First-principles data

Calculations on an O atom (bonded to 4 Zn; 3.17 Å from the defect) at interstitial H (charge -1; as H on metal; nearest metals Zn at 1.6 Å, Zn at 2.7 Å, Zn at 2.8 Å, Zn at 3.0 Å and Zn at 3.2 Å) in amorphous Ga-Zn oxide (Ga:Zn = 1:5) with r²SCAN (remark: not checked against measurements; a learned potential made the glass; usually not the lowest form at this charge; includes a lasting rearrangement of the glass; without the cell's charged background, about 0.2 eV higher per unit of positive charge; with the core hole its sign may differ) yield an initial-state O 1s binding-energy shift (relative to its element's mean in the defect-free film) of -0.35 eV and an initial-state O 1s binding-energy shift (relative to the same atom without the defect) of -0.33 eV.
Calculations on an O atom (bonded to 1 In, 1 Ga and 1 Zn; 2.81 Å from the defect) at interstitial H (charge -1; as H on metal; nearest metals In at 1.9 Å, In at 2.0 Å, Ga at 3.2 Å, Ga at 3.3 Å and Ga at 3.4 Å) in a-InGaZnO4 with r²SCAN (remark: not checked against measurements; a learned potential made the glass; usually not the lowest form at this charge; includes a lasting rearrangement of the glass; without the cell's charged background, about 0.2 eV higher per unit of positive charge; with the core hole its sign may differ) yield an initial-state O 1s binding-energy shift (relative to its element's mean in the defect-free film) of -0.01 eV and an initial-state O 1s binding-energy shift (relative to the same atom without the defect) of -0.01 eV.
With r²SCAN, we obtain for an O atom (bonded to 1 Ga and 2 Zn; 3.19 Å from the defect) at interstitial H (charge +1; as a hydroxyl; nearest metals Zn at 2.4 Å, Zn at 2.4 Å, Zn at 2.5 Å, Ga at 2.6 Å and Ga at 2.7 Å) in amorphous gallium-zinc oxide (1:1 Ga:Zn) (remark: not checked against measurements; a learned potential made the glass; includes a lasting rearrangement of the glass; without the cell's charged background, about 0.2 eV higher per unit of positive charge; with the core hole its sign may differ) an initial-state O 1s binding-energy shift (relative to its element's mean in the defect-free film) of -0.44 eV and an initial-state O 1s binding-energy shift (relative to the same atom without the defect) of -0.03 eV.
With r²SCAN, we obtain for an O atom (bonded to 3 In and 1 Zn; 2.78 Å from the defect) at an O vacancy (charge +2; the missing O was bonded to 3 In and 1 Zn; nearest metals Zn at 2.1 Å, In at 2.2 Å, In at 2.3 Å, In at 2.3 Å and Ga at 3.4 Å) in amorphous oxide with a metal composition of In:Ga:Zn = 10:1:1 (remark: not checked against measurements; a learned potential made the glass; without the cell's charged background, about 0.2 eV higher per unit of positive charge; with the core hole its sign may differ) an initial-state O 1s binding-energy shift (relative to its element's mean in the defect-free film) of 0.21 eV and an initial-state O 1s binding-energy shift (relative to the same atom without the defect) of 0.44 eV.
With r²SCAN, we obtain for an O atom (neighbours Zn at 1.95 Å (which has 4 O), In at 2.11 Å (5 O), In at 2.16 Å (6 O), In at 2.24 Å (6 O)) in amorphous In-Ga-Zn oxide (In:Ga:Zn = 2:2:1) (defect-free, quenched sample 3) (remark: not checked against measurements; a learned potential made the glass) an initial-state O 1s binding-energy shift (relative to its element's mean in the defect-free film) of 0.26 eV.
With r²SCAN, we obtain for an O atom (bonded to 4 Zn; 3.75 Å from the defect) at interstitial H (charge -1; as a hydroxyl; nearest metals Ga at 2.4 Å, Zn at 2.5 Å, Zn at 2.5 Å, Zn at 2.7 Å and Ga at 2.7 Å) in amorphous oxide with a metal composition of In:Ga:Zn = 1:3:2 (remark: not checked against measurements; a learned potential made the glass; metals trap two of the electrons, and in HSE06 such forms are almost never as stable as charge +1; includes a lasting rearrangement of the glass; without the cell's charged background, about 0.2 eV higher per unit of positive charge; with the core hole its sign may differ) an initial-state O 1s binding-energy shift (relative to its element's mean in the defect-free film) of 0.17 eV and an initial-state O 1s binding-energy shift (relative to the same atom without the defect) of -0.10 eV.
Calculations on an O atom (bonded to 1 In, 1 Ga and 1 Zn; 3.53 Å from the defect) at an O vacancy (charge +2; the missing O was bonded to 2 In and 1 Ga; nearest metals In at 2.3 Å, In at 2.3 Å, Ga at 2.4 Å, Zn at 2.6 Å and Zn at 3.4 Å) in amorphous In-Ga-Zn oxide (In:Ga:Zn = 4:2:3) with r²SCAN (remark: not checked against measurements; a learned potential made the glass; without the cell's charged background, about 0.2 eV higher per unit of positive charge; with the core hole its sign may differ) yield an initial-state O 1s binding-energy shift (relative to its element's mean in the defect-free film) of 0.16 eV and an initial-state O 1s binding-energy shift (relative to the same atom without the defect) of 0.01 eV.
With r²SCAN, we obtain for an O atom (bonded to 2 In and 2 Zn; 2.75 Å from the defect) at interstitial H (charge -1; as H on metal; nearest metals In at 1.9 Å, In at 1.9 Å, In at 2.8 Å, Zn at 3.0 Å and Zn at 3.2 Å) in amorphous oxide with a metal composition of In:Ga:Zn = 5:1:6 (remark: not checked against measurements; a learned potential made the glass; usually not the lowest form at this charge; without the cell's charged background, about 0.2 eV higher per unit of positive charge; with the core hole its sign may differ) an initial-state O 1s binding-energy shift (relative to its element's mean in the defect-free film) of 0.42 eV and an initial-state O 1s binding-energy shift (relative to the same atom without the defect) of 0.32 eV.
Calculations on an O atom (bonded to 2 In and 1 Ga; 3.39 Å from the defect) at an O vacancy (charge 0; the missing O was bonded to 3 In and 1 Ga; nearest metals In at 1.8 Å, Ga at 1.9 Å, In at 2.6 Å, In at 3.4 Å and In at 3.6 Å) in amorphous oxide with a metal composition of In:Ga:Zn = 2:1:1 with r²SCAN (remark: not checked against measurements; a learned potential made the glass; with the core hole its sign may differ) yield an initial-state O 1s binding-energy shift (relative to its element's mean in the defect-free film) of 0.00 eV and an initial-state O 1s binding-energy shift (relative to the same atom without the defect) of 0.07 eV.
With r²SCAN, we obtain for an O atom (neighbours Zn at 1.87 Å (which has 4 O), Zn at 2.01 Å (5 O), In at 2.18 Å (6 O), In at 2.18 Å (6 O)) in amorphous indium-zinc oxide (1:1 In:Zn) (melt-quench model no. 3, without defects) (remark: not checked against measurements; a learned potential made the glass) an initial-state O 1s binding-energy shift (relative to its element's mean in the defect-free film) of 0.44 eV.
With r²SCAN, we obtain for an O atom (bonded to 2 In and 1 Zn; 3.36 Å from the defect) at an O vacancy holding one H (charge -1; as H on metal; the missing O was bonded to 2 In and 2 Ga; nearest metals Ga at 2.0 Å, In at 2.1 Å, In at 2.2 Å, Ga at 2.2 Å and In at 3.5 Å) in amorphous oxide with a metal composition of In:Ga:Zn = 3:2:1 (remark: not checked against measurements; a learned potential made the glass; metals trap two of the electrons, and in HSE06 such forms are almost never as stable as charge +1; without the cell's charged background, about 0.2 eV higher per unit of positive charge; with the core hole its sign may differ) an initial-state O 1s binding-energy shift (relative to its element's mean in the defect-free film) of -0.35 eV and an initial-state O 1s binding-energy shift (relative to the same atom without the defect) of -0.40 eV.
With r²SCAN, we obtain for an O atom (bonded to 2 In, 1 Ga and 1 Zn; 3.17 Å from the defect) at interstitial H (charge +1; as a hydroxyl; nearest metals In at 2.5 Å, In at 2.7 Å, Zn at 2.8 Å, In at 2.9 Å and In at 3.0 Å) in amorphous oxide with a metal composition of In:Ga:Zn = 5:1:3 (remark: not checked against measurements; a learned potential made the glass; without the cell's charged background, about 0.2 eV higher per unit of positive charge; with the core hole its sign may differ) an initial-state O 1s binding-energy shift (relative to its element's mean in the defect-free film) of -0.01 eV and an initial-state O 1s binding-energy shift (relative to the same atom without the defect) of 0.03 eV.